Computed values

Within PET-MAD-S 1.6 (machine-learned potential), Mg6As2BiSb (space group Fmm2) is found to have a formation energy of -0.55 eV per atom. Cd incorporated on the Cu sublattice (CdCu) in AgCu (space group P4/nmm) (25% Cd) was studied in DFT (PBEsol), where its density of states within about 0.4 eV of the Fermi level equals 0.277 states/eV per atom. FeCoSi4 (space group C2/m) was studied in r2SCAN meta-GGA, where its density of states within about 0.4 eV of the Fermi level equals 0.551 states/eV per atom. W2Mo2Se6TeS (space group P3m1) was studied in PBE+D3(BJ), where its elastic constant C33 equals 66.94 GPa, its elastic constant C44 equals 22.76 GPa, its highest zone-centre vibration of the computed cell equals 426.9 cm⁻¹ and its Poisson's ratio (Hill average) equals 0.196. Ti incorporated on the Nb sublattice (TiNb) in layered LiNbO2 (under +1% of biaxial strain in the (0001) plane, 1 in 8) was studied in DFT (PBE) (remark: doubtful), where its net spin moment of the cell equals 0.117 μB and its largest spin moment on one atom equals 0.044 μB. Fe2GaAs (space group P21) was studied in DFT (PBE), where its density of states within about 0.2 eV of the Fermi level equals 1.020 states/eV per atom. Within PBE+D3(BJ), ScSbSe2Te (space group R3m) is found to have a volume of 26.2 Å³ per atom. A neutral Ga-site vacancy (VGa) (site 6 of 6) in a sheet of Ga3Te2Se (36-atom cell) was studied in r2SCAN meta-GGA (remark: doubtful), where its net spin moment of the cell equals 1 μB and its largest spin moment on one atom equals 0.149 μB. MoReS4 (space group Cm) was studied in PBE+D3(BJ), where its volume equals 17.0 Å³ per atom. Within PET-OMat-S (machine-learned potential), CuAu-ordered Ga2SbAs (space group P-4m2) is found to have a bulk modulus of 51 GPa. HgZn4Se3Te2 (space group R3m) was studied in HSE06 hybrid DFT, where its theoretical smallest direct gap equals 0.412 eV. Within PET-OMat-S (machine-learned potential), the (110) surface of zinc-blende GaSb (space group F-43m) (4.4 Å film) is found to have a surface energy of 0.38 J/m².